First-principles data

ZnAg₇Au₃ (P3) was studied in BEEF-vdW (remark: doubtful), where its density of states within about 0.4 eV of the Fermi level equals 0.251 states/eV per atom.
ReMoS₃Se (P2/m) was studied in DFT (LDA), where its density of states within about 0.4 eV of the Fermi level equals 0.437 states/eV per atom.
The neutral V_Cd defect (site 1 of 2) in Zn₄Cd₂SeTe₅ (P3m1) (cell size N_atoms = 36) was studied in DFT (LDA), where its computed gap between filled and empty levels equals 0.000 eV.
Within DFT-PBEsol, the Zr_W defect (11-fold site) in Al₄W (Cm) (1 out of 9) is found to have a density of states within about 0.4 eV of the Fermi level of 0.319 states/eV per atom.
rhombohedral BiAlO3 (R3c) was studied in hybrid DFT (HSE06), where its computed widest gap near the Fermi level equals 4.224 eV and its computed gap between filled and empty levels equals 4.224 eV.
Within hybrid DFT (HSE06), the In_Sn defect in ordered Mg₂Si₀.₂₅Sn₀.₇₅ (Pm-3m) (1 out of 6) is found to have a computed gap between filled and empty levels of 0.000 eV.
Within TASK, the (11-20) face of Pb₄MgS₂Se₃ (R3m) (4.2 Å thick) (remark: doubtful: the cells may differ in a second way, such as a distortion that only some of them made, so their differences needn't come from the stated change) is found to have an ionization energy of 5.17 eV.
The (11-20) face of Sn₆Cu₅Co (R-3) (10.6 Å thick) was studied in DFT (LDA), where its computed band gap equals 0.00 eV.
Within r2SCAN+rVV10, the Cl_S defect (site 3 of 4) in Sn₃PbS₄ (Pm) (1 out of 16) is found to have a computed widest gap near the Fermi level of 0.607 eV and a computed gap between filled and empty levels of 0.000 eV.
The Bi_Ta defect (next to 2 Mo, 2 Ta and 4 W) in Mo₂W₃Ta₃ (Amm2) (1 out of 12) was studied in SOGGA (remark: doubtful: it includes the strain energy of another functional's geometry), where its substitution energy equals 3.13 eV.
Within r2SCAN+SOC, the (100) face of Cu₈Au₂Si (C2/m) (6.3 Å thick) (remark: doubtful: it includes the strain energy of another functional's geometry) is found to have a surface energy of 1.52 J/m2.
The (110) face of ZnRhIrSi (F-43m) (10.4 Å thick) was studied in hybrid DFT (HSE06), where its density of states within about 0.2 eV of the Fermi level equals 0.290 states/eV per atom.
Within r2SCAN+D4, the neutral Si_Br defect in a sheet of Ac₂SiBr₂ (relative to the pure elements, supercell of 35 atoms) (remark: doubtful: it includes the strain energy of another functional's geometry) is found to have a defect formation energy of 4.28 eV.
Within hybrid DFT (HSE06), the (010) face of Ga₄Sr₃ (Immm) (9.4 Å thick) is found to have a work function of 2.79 eV.
Within BEEF-vdW, the (101) surface of Ta5Rh4Pt (P4/mmm) (11.2 Å film) is found to have a computed band gap of 0.00 eV.
Rh substituting for Si in chalcopyrite ZnSiP2 (I-42d) (12.5% Rh) was studied in TPSSh, where its computed widest gap near the Fermi level equals 0.396 eV, its computed gap between filled and empty levels equals 0.000 eV, its net spin moment of the cell equals 1 μB and its largest spin moment on one atom equals 0.368 μB. When undoped ZnSiP2 (chalcopyrite, I-42d) is measured, the band gap is 2.1 eV.
A neutral B interstitial in ScV2B6 (P6/mmm) (27-atom cell) was studied in DFT (r2SCAN), where its density of states within about 0.4 eV of the Fermi level equals 0.324 states/eV per atom.
The Ga_Al defect in B8 aluminium arsenide (1 out of 24) was studied in DFT (r2SCAN), where its substitution energy equals 0.78 eV.
The (010) face of Sr₅N₂S₂ (C2/m) (9.7 Å thick) was studied in HISS, where its electron affinity equals 1.80 eV.
Within optPBE-vdW, As substituting for S (site 5 of 10) in W4MoS10 (R3m) (1 in 30) (remark: doubtful: it includes the strain energy of another functional's geometry) is found to have a substitution energy of 2.05 eV.
Within DFT (r2SCAN), NaCl-type thulium monosulphide is found to have a net moment of 0.61 μB/atom.
The neutral Mo_W defect in ordered Ta₃W₀.₅Mo₀.₅ (I4/mmm) (relative to the pure elements, supercell of 32 atoms) was studied in DFT (r2SCAN), where its defect formation energy equals -0.23 eV.
The Bi_Cd defect in MnCd₂SbO₆ (C2/m) (1 out of 8) was studied in DD-RSH-CAM (remark: not the ground state), where its computed gap between filled and empty levels equals 1.349 eV, its net spin moment of the cell equals 17 μB and its largest spin moment on one atom equals 4.317 μB.
The Pt_Ni defect in SnNiSc (F-43m) (1 out of 8) was studied in DFT (r2SCAN), where its density of states within about 0.4 eV of the Fermi level equals 0.852 states/eV per atom.